DFT results

gaseous V(NMe2), name: (dimethylamido)vanadium; binary-encounter-Bethe (BEB) theory on Hartree-Fock orbitals with an ωB97M-V threshold (remark: not checked against measurements; Hartree-Fock's electronic state may differ from DFT's); electron-impact ionization rate coefficient (Maxwellian electrons, kT = 2 eV): 1.7e-15 m³/s; electron-impact ionization rate coefficient (Maxwellian electrons, kT = 3 eV): 7.1e-15 m³/s; electron-impact ionization rate coefficient (Maxwellian electrons, kT = 5 eV): 2.8e-14 m³/s; electron-impact ionization rate coefficient (Maxwellian electrons, kT = 10 eV): 1.1e-13 m³/s
gaseous AsHI, name: hydridoiodoarsenic; binary-encounter-Bethe (BEB) theory on Hartree-Fock orbitals with an ωB97M-V threshold (remark: not checked against measurements); electron-impact ionization rate coefficient (Maxwellian electrons, kT = 2 eV): 5.9e-16 m³/s; electron-impact ionization rate coefficient (Maxwellian electrons, kT = 3 eV): 4e-15 m³/s; electron-impact ionization rate coefficient (Maxwellian electrons, kT = 5 eV): 2.2e-14 m³/s; electron-impact ionization rate coefficient (Maxwellian electrons, kT = 10 eV): 9.1e-14 m³/s